crystal	theory	remark	result
gas-phase reaction GaCl2(OPh) → GaCl2 + OPh	a collision-limit estimate on ωB97M-V//PBE0-D3(BJ)	not checked against measurements	log10(k∞,max/s⁻¹) at 200 °C -12.1; log10(k∞,max/s⁻¹) at 300 °C -6.6; log10(k∞,max/s⁻¹) at 400 °C -2.7
gas-phase reaction ZrF2Cl2 → ZrF2Cl + Cl	a collision-limit estimate on PBE0-D3(BJ)	not checked against measurements	log10(k∞,max/s⁻¹) at 200 °C -36.4; log10(k∞,max/s⁻¹) at 300 °C -27.1; log10(k∞,max/s⁻¹) at 400 °C -20.6
gas-phase reaction InF2 → InF + F	a collision-limit estimate on r²SCAN-D4//PBE0-D3(BJ)	not checked against measurements	log10(k∞,max/s⁻¹) at 200 °C -14.5; log10(k∞,max/s⁻¹) at 300 °C -9.3; log10(k∞,max/s⁻¹) at 400 °C -5.6
gas-phase reaction Rh(allyl)(CO)2 → Rh(allyl)(CO) + CO	a collision-limit estimate on PBE0-D3(BJ)	not checked against measurements	log10(k∞,max/s⁻¹) at 200 °C -3.8; log10(k∞,max/s⁻¹) at 300 °C 0.0; log10(k∞,max/s⁻¹) at 400 °C 2.7
the gas-phase reaction [GaMe]2 → 2 GaMe	a collision-limit estimate on CCSD(T)//PBE0-D3(BJ)	not checked against measurements; at the collision or kT/h limit	log10(k∞,max/s⁻¹) at 200 °C 13.0; log10(k∞,max/s⁻¹) at 300 °C 13.1; log10(k∞,max/s⁻¹) at 400 °C 13.1
gas-phase reaction BMe2(nBu) → BMe2 + nBu	a collision-limit estimate on PBE0-D3(BJ)	not checked against measurements	log10(k∞,max/s⁻¹) at 200 °C -24.6; log10(k∞,max/s⁻¹) at 300 °C -16.8; log10(k∞,max/s⁻¹) at 400 °C -11.3
the gas-phase reaction Si(SiH3)(NMe2)3 → Si(NMe2)3 + SiH3	a collision-limit estimate on ωB97M-V//PBE0-D3(BJ)	not checked against measurements	log10(k∞,max/s⁻¹) at 200 °C -17.7; log10(k∞,max/s⁻¹) at 300 °C -11.4; log10(k∞,max/s⁻¹) at 400 °C -7.0
the gas-phase reaction SiH2Me2 → SiH2Me + Me	a collision-limit estimate on ωB97M(2)//PBE0-D3(BJ)	not checked against measurements	log10(k∞,max/s⁻¹) at 200 °C -23.5; log10(k∞,max/s⁻¹) at 300 °C -16.2; log10(k∞,max/s⁻¹) at 400 °C -11.0
gas-phase reaction GeCl2 → GeCl + Cl	a collision-limit estimate on ωB97M(2)//PBE0-D3(BJ)	not checked against measurements	log10(k∞,max/s⁻¹) at 200 °C -27.8; log10(k∞,max/s⁻¹) at 300 °C -20.2; log10(k∞,max/s⁻¹) at 400 °C -14.8
gas-phase reaction SbI → Sb + I	a collision-limit estimate on ωB97M-V//PBE0-D3(BJ)	not checked against measurements	log10(k∞,max/s⁻¹) at 200 °C -6.8; log10(k∞,max/s⁻¹) at 300 °C -3.1; log10(k∞,max/s⁻¹) at 400 °C -0.5
the gas-phase reaction ZrBr2 → ZrBr + Br	a collision-limit estimate on ωB97M(2)//PBE0-D3(BJ)	not checked against measurements; a ground state's spin is unsure; spin-orbit coupling is treated only roughly	log10(k∞,max/s⁻¹) at 200 °C -35.6; log10(k∞,max/s⁻¹) at 300 °C -26.7; log10(k∞,max/s⁻¹) at 400 °C -20.4
the gas-phase reaction Zr(OMe)3(OSiMe3) → Zr(OMe)3 + OSiMe3	a collision-limit estimate on CCSD(T)//PBE0-D3(BJ)	not checked against measurements	log10(k∞,max/s⁻¹) at 200 °C -41.1; log10(k∞,max/s⁻¹) at 300 °C -30.3; log10(k∞,max/s⁻¹) at 400 °C -22.7
the gas-phase reaction HfCp(NEtMe)3 → HfCp(NEtMe)2 + NEtMe	a collision-limit estimate on ωB97M-V//PBE0-D3(BJ)	not checked against measurements	log10(k∞,max/s⁻¹) at 200 °C -20.8; log10(k∞,max/s⁻¹) at 300 °C -13.6; log10(k∞,max/s⁻¹) at 400 °C -8.5
gas-phase reaction GeMe3(nPr) → GeMe3 + nPr	a collision-limit estimate on ωB97M(2)//PBE0-D3(BJ)	not checked against measurements	log10(k∞,max/s⁻¹) at 200 °C -16.6; log10(k∞,max/s⁻¹) at 300 °C -10.2; log10(k∞,max/s⁻¹) at 400 °C -5.8
gas-phase reaction NbCl5(AsH3) → NbCl5 + AsH3	a collision-limit estimate on PBE0-D3(BJ)	not checked against measurements	log10(k∞,max/s⁻¹) at 200 °C 12.6
gas-phase reaction GaMe2Br → GaMeBr + Me	a collision-limit estimate on ωB97M-V//PBE0-D3(BJ)	not checked against measurements	log10(k∞,max/s⁻¹) at 200 °C -16.0; log10(k∞,max/s⁻¹) at 300 °C -10.0; log10(k∞,max/s⁻¹) at 400 °C -5.8